With r²SCAN+U, we obtain for monoclinic Li$_{5}$Cr$_{9}$O$_{14}$ (lithium chromium oxide) (space group Pm) a volumetric mass density of 4.51 g/cc, a formation energy ΔE$_{cp}$ relative to the most competing phases of 81 meV per atom and a N(E$_{F}$) of 0.03 per eV per atom.
Calculations on monoclinic FeO (iron oxide) (space group C2/m) (gap: HSE06, wavelength: 589, thickness: 500) with r²SCAN+U yield a calculated Kane parameter E$_{p}$ for the transition across the lowest direct bandgap of 0.00 eV.
Calculations on RbAlO2 (space group Fd-3m) with G0W0@r²SCAN yield a calculated difference between the direct and fundamental G0W0 band gaps without excitonic effects of 0.00 eV.
Calculations on orthorhombic PbNiO$_{3}$ (lead nickel oxide) (space group Pnma) with DFT (r2SCAN) yield an atomic volume of 11.2 A^3/atom.
With DFT (r2SCAN), we obtain for Pb4Cu3OsO12 (space group R3) a total magnetic moment per atom of 0.01 μ_B/atom.
Calculations on monoclinic CuZnBeSe$_{3}$ (copper zinc beryllium selenide) (space group Cc) with hybrid DFT (HSE06) yield a calculated energy gap of 0.00 eV.
Calculations on orthorhombic RbCu$_{2}$Br$_{3}$ (rubidium copper bromide) (space group Cmcm) with DFT (r2SCAN) yield a volumetric mass density of 4.40 g/cc and a cohesive energy E$_{c}$ of 3.00 eV/atom.
With an optimally tuned hybrid (PBE-based), we obtain for TlLuHgSe3 (space group Cmcm) a tuned percentage of short-range HF exchange of 30.3 % and a spread Ω of the Wannier function used in the optimal tuning of 2.58 Å².
With the learned potential PET-MAD (on structures that it relaxed and DFT didn't), we obtain for CsPaF6 (space group Cmme) (ion: F, by: vacancy) a F vacancy migration barrier from a machine-learned potential of 0.17 eV.
Calculations on Ti2Fe2Co5Al5 (space group R-3m) with DFT (r2SCAN) yield a total magnetic moment per atom of 0.00 μ_B/atom.
Calculations on triclinic NbKrBr$_{5}$ (space group P-1) with hybrid DFT (HSE06) yield a calculated minimum vertical gap between the valence and conduction bands of 2.58 eV.
With r²SCAN+rVV10, we obtain for trigonal RbLuS$_{2}$ (rubidium lutetium sulfide) (space group P-3m1) a volumetric mass density of 5.19 g/cc and a cohesive energy E$_{c}$ of 4.98 eV/atom.
Calculations on monoclinic CH$_{3}$BF$_{2}$ (space group P2$_{1}$/m) with r²SCAN+D4 yield an atomic volume of 10.3 A^3/atom.
Calculations on YMnNi2Al2 (space group P6/mmm) with DFT (PBE) yield a volumetric mass density of 5.57 g/cc, a formation energy ΔE$_{cp}$ relative to the most competing phases of 0 meV per atom, a cohesive energy E$_{c}$ of 4.61 eV/atom and a N(E$_{F}$) of 0.38 per eV per atom.
With DFT (r2SCAN), we obtain for monoclinic LaBC$_{2}$N$_{2}$ (space group C2/m) an E$_{form}$ of -0.33 eV/atom.
Calculations on cubic Rb$_{2}$HgMnF$_{6}$ (rubidium mercury manganese fluoride) (space group Fm-3m) with r²SCAN+U yield an E$_{form}$ of -2.62 eV/atom.
Calculations on monoclinic Si (space group C2/m) with DFT (r2SCAN) yield an E$_{form}$ of 0.10 eV/atom.
Calculations on cubic CsTaO$_{3}$ with hybrid DFT (HSE06) yield a calculated minimum vertical gap between the valence and conduction bands of 3.12 eV.
With DFT (r2SCAN), we obtain for orthorhombic LiCr$_{2}$O$_{4}$ (lithium chromium oxide) (space group Pmc2$_{1}$) an E$_{form}$ of -2.33 eV/atom.
With r²SCAN+U+rVV10, we obtain for KVI₃ (space group Fddd, #70) an E$_{form}$ of -1.06 eV/atom.
With r²SCAN+D4, we obtain for triclinic Hg$_{7}$O$_{6}$Cl$_{2}$ (space group P-1) an E$_{form}$ of -0.50 eV/atom.
With r²SCAN+U fit to orders, we obtain for LTO La$_{2}$NiO$_{4}$ a width of the magnon spectrum from mapping the energies of magnetic orders onto a spin model of 114 meV, a Weiss temperature θ from a fit to spin-configuration energies of -507 K, a spin-wave velocity (total-energy mapping) of 48.2 km s⁻¹ and a Néel temperature in the mean-field approximation from a fit to the energies of magnetic configurations of 447 K. In the lab, La2NiO4 (phase not stated) shows a Curie-Weiss temperature of -500 K (approximate, high-temperature Curie-Weiss fit, magnetic susceptibility).
With r²SCAN+rVV10, we obtain for Cs2Cd3GeAs4 (space group C222) a volumetric mass density of 5.65 g/cc, a formation energy ΔE$_{cp}$ relative to the most competing phases of 39 meV per atom and a cohesive energy E$_{c}$ of 2.58 eV/atom.
Calculations on monoclinic As$_{2}$Te$_{3}$ with r²SCAN+rVV10 yield a negative of the reaction energy for O$_{2}$ uptake of 4.31 eV per molecule and a first-step O$_{2}$ uptake by mass of 9.0 %.